| Formula | System | Method | Remark | A_iso(¹⁷O) [MHz] | ¹⁷O HFC tensor principal value of least magnitude [MHz] | Principal ¹⁷O hyperfine coupling constant of intermediate magnitude [MHz] | ¹⁷O hyperfine principal value (largest in magnitude) [MHz] |
|---|---|---|---|---|---|---|---|
| amorphous InGaZnO4 | O atom (neighbours Ga at 1.81 Å (which has 4 O), In at 2.17 Å (5 O), In at 2.21 Å (6 O); 3.6 Å from the defect) at an O vacancy with one H 4.1 Å away (charge 0; as H on metal; the missing O was bonded to 2 In, 1 Ga and 1 Zn; the metals nearest to the vacant site are In at 1.9 Å, In at 2.1 Å, Zn at 2.2 Å, Ga at 3.3 Å and Ga at 3.4 Å) | LAK on r²SCAN geometries | not checked against measurements; a learned potential made the glass; it may ionize in a larger cell; this form is never the stable one in HSE06 | -63.1 | -52.4 | -52.8 | -83.9 |
| a-GaZnO (Ga:Zn = 5:1) | O atom (neighbours Ga at 1.83 Å (which has 4 O), Ga at 1.97 Å (4 O), Zn at 2.01 Å (4 O); H at 2.08 Å; 2.08 Å from the defect) at interstitial H (charge 0; as unbonded H; nearest metals Zn at 2.4 Å, Ga at 2.6 Å, Ga at 2.7 Å, Ga at 2.7 Å and Ga at 2.8 Å) | LAK on r²SCAN geometries | a learned potential made the glass; this form is never the stable one in HSE06 | -76.0 | -53.0 | -54.0 | -119 |